First-principles data

| Formula | Symmetry | System | Theory | Remark | Result |
|---|---|---|---|---|---|
| Hg3Se2Te | Cc | - | HSE06 hybrid DFT | doubtful: it includes the strain energy of another functional's geometry | E_form -0.30 eV/atom |
| Ta3Ru2Al | P4/mmm, No. 123 | - | PBEsol+DMFT | - | largest long-lived d-shell local moment in the paramagnetic state 0.060 μB; largest unscreened (instantaneous) d-shell local moment 1.498 μB |
| (110)-oriented V2Ir3Al surface | P4/mmm, No. 123 | slab thickness = 7.9 Å | HSEsol+SOC | - | E_vac − EF 4.98 eV |
| Ta14SiGe | Cmmm, No. 65 | - | BEEF-vdW | - | N(E) within ~0.4 eV of EF 0.959 states/eV per atom |
| MgScNi4 | F-43m, No. 216 | neutral Sc monovacancy, 24-atom supercell, elemental reference states | DFT (PBEsol) | - | energy of formation 3.70 eV |
| CdHg5Se2Te4 | Cm, No. 8 | neutral Te on the Hg site (site 3 of 5), 36-atom supercell, elemental reference states | DFT (PBEsol) | - | energy of formation 1.56 eV |
| Cu2CdGeSSe3 | Cm | (010) surface, 4.0 Å film | r2SCAN meta-GGA | - | E_surf 0.45 J m⁻² |
| YAu2Si2 | I4/mmm, No. 139 | Ge-for-Si substitution, 1 of 10 replaced | r2SCAN meta-GGA | - | length of lattice vector a 4.266 Å; unit cell dimension c 10.18 Å; doped-site bond distance d_avg, averaged over the 5 nearest neighbours 2.586 Å; relative change in volume per atom 0.741 % |
| ErCuPb | P6_3mc, No. 186 | - | HSE06 hybrid DFT | - | magnetic moment 1.01 Bohr magnetons per atom |
| (110)-oriented AgZnGa surface | I4mm, No. 107 | slab thickness = 12.2 Å | HSE06 hybrid DFT | doubtful: it includes the strain energy of another functional's geometry | E_surf 0.42 J m⁻² |
| BaCa2Au2 | Cmc21 | (110) surface, 8.3 Å film | HSE03+SOC | doubtful | N(E) within ~0.2 eV of EF 0.680 states/eV per atom |
| Nb4VSi3 | C2/c | neutral Si vacancy (next to 8 Nb and 2 V), 32-atom cell | HSE06 hybrid DFT | - | N(E) within ~0.4 eV of EF 0.450 states/eV per atom |
| Tl2MnSnCl6 | R-3, No. 148 | - | BEEF-vdW | not the ground state | maximum local spin moment 4.417 μB |
| Y5ScGa2O2 | Amm2, No. 38 | - | DFT (PBEsol) | - | volume per atom 19.7 A^3/atom |
| (100)-oriented TiRhSi surface | Pnma, No. 62 | slab thickness = 12.4 Å | rev-vdW-DF2 | doubtful: it includes the strain energy of another functional's geometry | E_surf 2.65 J m⁻² |
| Ti10Ge3Si3 | Amm2, No. 38 | - | r2SCAN meta-GGA | - | length of lattice vector a 5.155 Å; b-axis lattice constant 12.98 Å; unit cell dimension c 7.497 Å |